Computed values

Calculations on trichloro(cyclopentadienyl)hafnium adsorbed on a full inhibitor layer of acetic acid (bound by AcOH + OH* → C2H3O2* + H2O; 3.4 per nm²), less one molecule per cell, on amorphous SiO₂ with 4.1 OH/nm² (lateral cell area 1.45 nm², under 10 Pa of gas) with transition-state theory on optB88-vdW//r2SCAN+rVV10 (remark: not checked against measurements; one patch of a glass that a learned potential made; the slab has a lower form; with estimated vibrations) yield a base-10 logarithm of the equilibrium fractional coverage of the intact adsorbate at 250 °C, without reactions of -4.3.